DFT results

According to r2SCAN+rVV10//rev-vdW-DF2, SiH2Cl2 adsorbed on CoSi2(110) exposing both Co and Si atoms (remark: the same calculation in rev-vdW-DF2 missed its lab check on binding energies; some starts fell apart, so it may be short-lived) has a harmonic Gibbs free energy of adsorption at 10 Pa and 200 °C of 0.71 eV, a harmonic Gibbs free energy of adsorption at 10 Pa and 300 °C of 0.94 eV and a harmonic Gibbs free energy of adsorption at 10 Pa and 400 °C of 1.17 eV.